{"formula": "PdPt₅Te₁₂ (palladium platinum telluride)", "sg": "C2/m, monoclinic", "xc": "r2SCAN+rVV10", "average Bader volume of Pd [Å3]": 18.0, "average Bader volume of Pt [Å3]": 20.7, "average Bader volume of Te [Å3]": 29.1}
{"formula": "Hf-Fe-Ru compound Hf₃Fe₂Ru", "sg": "P4/mmm, tetragonal", "xc": "DFT (r2SCAN)", "volume scaling exponent of the magnetic moment": 3.29, "bulk modulus [GPa]": 173}